| compound | symmetry | functional | result | lab value |
|---|---|---|---|---|
| Fe₂Co₃P | P3̄m1 | r²SCAN | density ρ 7.93 g/cc; cohesion energy 4.69 eV/atom; electronic density of states at the Fermi level N(EF) 0.522 per eV per atom | - |
| Si15O8N14 | Cmc21 | r²SCAN | density ρ 2.77 g/cc; formation energy with respect to competing phases 28 meV atom⁻¹; cohesion energy 6.13 eV/atom | - |
| ordered CuBSe₀.₅S₁.₅ | C2 | r²SCAN | density ρ 4.57 g/cc; formation energy with respect to competing phases 21 meV atom⁻¹; cohesion energy 4.31 eV/atom | - |
| Sr₅GeTe₃ | Cmcm | r2SCAN+rVV10 | density ρ 4.35 g/cc; formation energy with respect to competing phases 98 meV atom⁻¹; cohesion energy 3.85 eV/atom | - |
| Y2GeTe4 | R-3m | r2SCAN+D4 | density ρ 5.51 g/cc; formation energy with respect to competing phases 100 meV atom⁻¹ | - |
| TcSb₂ | Pnnm | r²SCAN | density ρ 8.42 g/cc; formation energy with respect to competing phases 38 meV atom⁻¹; cohesion energy 3.84 eV/atom; electronic density of states at the Fermi level N(EF) 0.31 per eV per atom | - |
| NaTeO₃F | P2₁/c | r2SCAN+rVV10 | density ρ 4.43 g/cc; formation energy with respect to competing phases 19 meV atom⁻¹; cohesion energy 3.83 eV/atom | - |
| Li₂MgPd₂ | I4/mmm | r²SCAN | density ρ 5.65 g/cc; formation energy with respect to competing phases 5 meV atom⁻¹; cohesion energy 3.10 eV/atom; electronic density of states at the Fermi level N(EF) 0.23 per eV per atom | - |
| Li₄CaMg₄ | I4/mmm | r²SCAN | density ρ 1.31 g/cc; cohesion energy 1.72 eV/atom; electronic density of states at the Fermi level N(EF) 0.437 per eV per atom | - |
| Ni₃₇Os₂O₄₀ | P1̄ | r2SCAN+U | density ρ 7.17 g/cc; formation energy with respect to competing phases 76 meV atom⁻¹ | - |
| In₅Al₇N₇ | P3m1 | r²SCAN | density ρ 5.21 g/cc; formation energy with respect to competing phases 52 meV atom⁻¹; cohesion energy 4.87 eV/atom; electronic density of states at the Fermi level N(EF) 0.11 per eV per atom | - |
| Li₇Ti₁₆N₂₄ | Pmmm | r²SCAN | density ρ 4.29 g/cc; formation energy with respect to competing phases 48 meV atom⁻¹; cohesion energy 5.85 eV/atom; electronic density of states at the Fermi level N(EF) 0.13 per eV per atom | - |
| RbKAgSeCl | Cmc2₁ | r2SCAN+rVV10 | density ρ 3.78 g/cc; formation energy with respect to competing phases 38 meV atom⁻¹; cohesion energy 3.13 eV/atom | - |
| Lu₆Zr₂₁C₂₆ | Fm3̄m | r²SCAN | density ρ 7.56 g/cc; formation energy with respect to competing phases 22 meV atom⁻¹; cohesion energy 7.36 eV/atom; electronic density of states at the Fermi level N(EF) 0.21 per eV per atom | - |
| Nd2MgCu2 | P4/mbm | r²SCAN | density ρ 6.28 g/cc; formation energy with respect to competing phases -12 meV atom⁻¹; electronic density of states at the Fermi level N(EF) 0.89 per eV per atom | - |
| ZrCoSn | P6̄2m | r²SCAN | density ρ 8.44 g/cc; formation energy with respect to competing phases 20 meV atom⁻¹; cohesion energy 5.00 eV/atom; electronic density of states at the Fermi level N(EF) 0.22 per eV per atom | - |
| Nb18Mo2O51 | C2/m | GGA-PBEsol | density ρ 4.39 g/cc; formation energy with respect to competing phases 55 meV atom⁻¹; electronic density of states at the Fermi level N(EF) 0.10 per eV per atom | - |
| Li₂Fe₃Ni₁₈B₆ | R3̄m | r²SCAN | density ρ 7.68 g/cc; formation energy with respect to competing phases 46 meV atom⁻¹; cohesion energy 4.97 eV/atom; electronic density of states at the Fermi level N(EF) 0.54 per eV per atom | - |
| Ta₃Se₄ | P6₃/m | r²SCAN | density ρ 9.38 g/cc; formation energy with respect to competing phases -5 meV atom⁻¹; cohesion energy 5.69 eV/atom; electronic density of states at the Fermi level N(EF) 0.42 per eV per atom | - |
| LaAc3Fe2Ga2O12 | R32 | r²SCAN | density ρ 8.48 g/cc; formation energy with respect to competing phases 11 meV atom⁻¹; cohesion energy 6.05 eV/atom | - |
| EuMgIn11Al3F24 | Cmmm | HSEsol | density ρ 4.81 g/cc; formation energy with respect to competing phases 147 meV atom⁻¹ | - |
| NaTi₂O₃ | P3̄m1 | r²SCAN | density ρ 4.45 g/cc; formation energy with respect to competing phases 66 meV atom⁻¹; cohesion energy 5.83 eV/atom; electronic density of states at the Fermi level N(EF) 0.12 per eV per atom | - |
| WSeS | P3̄m1 | r2SCAN+D4 | density ρ 8.37 g/cc; formation energy with respect to competing phases 11 meV atom⁻¹ | - |
| Zr2TiO6 | P42/mnm | r²SCAN | density ρ 5.01 g/cc; formation energy with respect to competing phases 66 meV atom⁻¹; cohesion energy 7.22 eV/atom | - |
| Pa₃Co₂₀B₆ | Fm3̄m | r²SCAN | density ρ 10.39 g/cc; formation energy with respect to competing phases 72 meV atom⁻¹; cohesion energy 5.40 eV/atom; electronic density of states at the Fermi level N(EF) 1.00 per eV per atom | - |
| RbPbLaF₆ | Imm2 | r2SCAN+U | density ρ 5.61 g/cc; formation energy with respect to competing phases 26 meV atom⁻¹ | - |
| Pd₃Au₃Zn₂Al₄ | Immm | r²SCAN | density ρ 10.66 g/cc; formation energy with respect to competing phases 59 meV atom⁻¹; cohesion energy 3.87 eV/atom; electronic density of states at the Fermi level N(EF) 0.24 per eV per atom | - |
| RbW₃₀Mo₁₂Bi₄ | P4/mmm | r²SCAN | density ρ 14.99 g/cc; formation energy with respect to competing phases 52 meV atom⁻¹; cohesion energy 6.71 eV/atom; electronic density of states at the Fermi level N(EF) 0.34 per eV per atom | - |
| B-type Sm₂O₃ | - | r²SCAN | density ρ 7.74 g/cc; formation energy with respect to competing phases 13 meV atom⁻¹ | density 7.43 g/cm³ (monoclinic) |
| 2H-VS₂ | P6₃/mmc | r2SCAN+rVV10 | density ρ 3.62 g/cc; formation energy with respect to competing phases 13 meV atom⁻¹; cohesion energy 4.75 eV/atom | - |
| In₃As₅O₁₂ | I4̄3m | r²SCAN | density ρ 5.56 g/cc; formation energy with respect to competing phases 20 meV atom⁻¹; cohesion energy 4.25 eV/atom | - |
| Ag₂ZnSi₄H₃I₃ | P1̄ | r²SCAN | density ρ 3.93 g/cc; formation energy with respect to competing phases 98 meV atom⁻¹; cohesion energy 2.93 eV/atom | - |